Formula & Case & Functional & Remark & Result \\
\hline
β-Si$_{3}$N$_{4}$ (0001) facet functionalized with NH$_{2}$ at 6.0/nm² and NH at 6.0/nm² & N atom (in Cl3H5HfN3Ti; bonded to 2 H and Hf; donating an H bond to N) of the adsorbed product of the step Hf-N-H* + TiCl4 → Hf-N-TiCl3* + HCl (earlier: HfCl4 binds at N-H and loses Cl as HCl, then NH3 replaces the grafted group's Cl with NH2, releasing HCl (three times)), adsorption density 0.67 nm⁻² & PBEsol ΔSCF on r2SCAN+rVV10 geometries & not checked against measurements; the product may have lower forms & XPS chemical shift of N 1s vs. N bonded to 3 H in NH$_{3}$(g) -4.45 eV \\
pristine Cu(111) & N atom (bonded to 2 H and C, and to Cu of the surface) of intact adsorbed tBuNH2, adsorption density 1.14 nm⁻² & RPBE ΔSCF on r2SCAN+rVV10 geometries & not checked against measurements & core-level N 1s binding-energy shift (relative to N bonded to 2 H and C in gaseous tBuNH2, after adding the adsorbate-free surface's work function) -0.34 eV \\
c-boron nitride & Be$_{\mathrm{B}}$, charge -1, atom: N with 3 B at 1.52 Å and 1 Be at 1.65 Å, 1.6 Å from the defect & r2SCAN ΔSCF & such values missed their lab check & ΔBE(N 1s) vs. defect-free bulk -1.64 eV; N 1s initial-state CLS vs. defect-free bulk -1.80 eV; final-state contribution to the N 1s core-level shift relative to the perfect crystal 0.16 eV \\
monoclinic ZrO2(010) between TiN(001) electrodes with 5.5 more O per nm² & N atom (bonded to 6 Ti at 2.10 to 2.20 Å; 2.9 Å from the defect's centre; 4.3 Å into the electrode from the electrode's other outer plane) at O on N's site (4.3 Å into the electrode from the electrode's outer plane) in a stack & LAK ΔSCF on r2SCAN geometries & atoms' shifts narrowly missed their lab check; one small model of the interface & N 1s core-level shift relative to the same atom in the defect-free structure -0.05 eV \\
Si3N4 on Si(001) & N atom (bonded to 1 H at 1.01 Å and 2 Si at 1.72 to 1.74 Å; bonded to the added H; 4.5 Å into the amorphous Si3N4 from the interface) at interstitial H (charge +1; 4.2 Å into the amorphous Si3N4 from the interface) in a stack & PBEsol ΔSCF on HSE06 geometries & atoms' shifts narrowly missed their lab check; one small model of the interface & N 1s core-level shift relative to the same atom in the defect-free structure 0.53 eV; N 1s chemical shift due to initial-state effects, relative to the same atom in the defect-free system 0.21 eV; final-state term of ΔE$_{B}$(N 1s) relative to the same atom in the defect-free model 0.32 eV \\
OH- and H-passivated Si(100)-2×1 (one of each per dimer, OH lining one side of the row and H the other) & N atom (in a molecule with no bond to the surface; bonded to 3 C; accepting an H bond from O) of intact adsorbed NMe3, adsorption density 0.85 nm⁻² & r2SCAN ΔSCF on r2SCAN+rVV10 geometries & not checked against measurements; the surface is metastable, as it has a lower form & core-level N 1s binding-energy shift (relative to N bonded to 3 C in gaseous NMe3) -0.22 eV; initial-state part of the N 1s shift (relative to N bonded to 3 C in gaseous NMe3) 1.22 eV; final-state (screening) part of the N 1s shift (relative to N bonded to 3 C in gaseous NMe3) -1.44 eV \\
wurtzite ZnO(10$\bar{1}$0) fluorinated to 11.9 F/nm² & N atom (bonded to 2 H and C, and to Zn of the surface; donating an H bond to F) of intact adsorbed aniline, adsorption density 0.75 nm⁻² & PBEsol ΔSCF on r2SCAN+rVV10 geometries & not checked against measurements; the surface is metastable, as it has a lower form; a bond of the surface opens & shift in nitrogen 1s binding energy from that of nitrogen bonded to 2 H and C in gaseous aniline 1.72 eV \\
pristine W(110) & N atom (bonded to 2 C and Zr) of intact adsorbed ZrCp(NMe2)3, adsorption density 0.88 nm⁻² & PBEsol ΔSCF on r2SCAN+rVV10 geometries & not checked against measurements; partly dissociated, with a bond stretched by over 18%; the hole is probably overscreened in this small cell; a charge-transfer final state, so the main line may lie higher & core-level N 1s binding-energy shift (relative to N bonded to 2 C and Zr in gaseous ZrCp(NMe2)3, a mean over 3 such atoms, after adding the adsorbate-free surface's work function) 0.10 eV \\
GaN (gallium(III) nitride) & (Sc$_{\mathrm{Ga}}$ + Si$_{\mathrm{Ga}}$) complex, charge +1, atom: N with 1 Si at 1.75 Å, 2 Ga at 1.99 to 2.00 Å and 1 Sc at 2.12 Å, 1.8 Å from the defect & r2SCAN ΔSCF & such values missed their lab check & ΔBE(N 1s) vs. defect-free bulk 0.49 eV; N 1s initial-state CLS vs. defect-free bulk 0.30 eV; final-state contribution to the N 1s core-level shift relative to the perfect crystal 0.19 eV \\
SiO$_{2}$ on polar GaN surfaces & N atom (bonded to 1 Si at 1.85 Å and 3 Ga at 1.94 to 2.00 Å; bonded to the added Si; 1.4 Å into the GaN from the interface at the Ga face (0001) of GaN) at a Ga dangling bond (backed by three N) with Si in place of the Ga (charge 0; 0.6 Å into the GaN from the interface at the Ga face (0001) of GaN) in a stack & HSE06 ΔSCF & atoms' shifts narrowly missed their lab check; one small model of the interface & N 1s binding energy shift referenced to the average in the interior of defect-free GaN -0.29 eV \\
bare (101) surface of anatase TiO$_{2}$ & N atom (bonded to H, N and C; donating an H bond to O) of intact adsorbed benzotriazole, adsorption density 0.86 nm⁻² & PBEsol ΔSCF on r2SCAN+rVV10 geometries & not checked against measurements & core-level N 1s binding-energy shift (relative to N bonded to H, C and N in gaseous benzotriazole) -0.74 eV \\
(101) face of alpha-cristobalite SiO$_{2}$ carrying 4.9 hydroxyls per square nanometre as single silanols & N atom (in a molecule with no bond to the surface; bonded to 2 C and Si; accepting an H bond from O) of intact adsorbed SiH3(NMe2), adsorption density 0.61 nm⁻² & HSE06 ΔSCF on r2SCAN+rVV10 geometries & not checked against measurements & core-level N 1s binding-energy shift (relative to N bonded to 2 C and Si in gaseous SiH3(NMe2)) 0.45 eV \\
Si$_{3}$N$_{4}$ with an overlayer of SiO$_{2}$ & N atom (bonded to 3 Si at 1.73 to 1.79 Å; 2.5 Å from the defect's centre; 3.2 Å into the amorphous Si3N4 from the interface) at interstitial O (charge -2; 2.6 Å into the amorphous Si3N4 from the interface) in a stack & r2SCAN ΔSCF on HSE06 geometries & atoms' shifts narrowly missed their lab check; one small model of the interface & ΔE$_{B}$(N 1s) referenced to the average line position inside the a-Si$_{3}$N$_{4}$ layer without the defect -1.66 eV \\
pseudomorphic Al0.25Ga0.75N on GaN(0001) & N atom (bonded to 4 Ga at 1.93 to 1.97 Å; 4.2 Å from the defect's centre; 1.6 Å into the GaN from the interface at the Ga face (0001) of GaN) at an N vacancy with added H (charge 0; 0.9 Å into the GaN from the interface at the Ga face (0001) of GaN) in a stack & PBEsol ΔSCF on HSE06 geometries & atoms' shifts narrowly missed their lab check; one small model of the interface; the alloy is an ordered stand-in & N 1s binding energy shift referenced to the average in the interior of defect-free GaN -0.18 eV; N 1s core-level shift in the initial-state approximation, relative to the average for atoms inside the GaN in the absence of the defect -0.10 eV; N 1s CLS, final-state term (zero at the mean line inside defect-free GaN) -0.08 eV \\
Ru(0001), with a full layer of H in fcc hollows & N atom (in a molecule with no bond to the surface; bonded to 2 N) of intact adsorbed benzotriazole, coverage 0.99 per nm² & r2SCAN ΔSCF on r2SCAN+rVV10 geometries & not checked against measurements; a charge-transfer final state, so the main line may lie higher & core-level N 1s binding-energy shift (relative to N bonded to 2 N in gaseous benzotriazole, after adding the adsorbate-free surface's work function) -1.53 eV; final-state (screening) part of the N 1s shift (relative to N bonded to 2 N in gaseous benzotriazole, after adding the adsorbate-free surface's work function) -1.96 eV \\